* Sn4KS8 [C2/m]: r2SCAN+rVV10 calculated minimum vertical gap of the isolated monolayer minus its band gap 0.00 eV, depth of the highest occupied state below the vacuum level in an isolated layer 6.69 eV, vacuum-level shift from one side of a freestanding layer to the other 0.00 eV, calculated bulk-to-monolayer band-gap widening 0.16 eV, isolated-layer net areal moment density m/A 0 μB per nm²
* GeSe [Pmn21]: optB86b-vdW calculated minimum vertical gap of the isolated monolayer minus its band gap 0.16 eV, depth of the highest occupied state below the vacuum level in an isolated layer 5.39 eV, vacuum-level shift from one side of a freestanding layer to the other 0.00 eV, calculated bulk-to-monolayer band-gap widening 1.37 eV, isolated-layer net areal moment density m/A 0 μB per nm²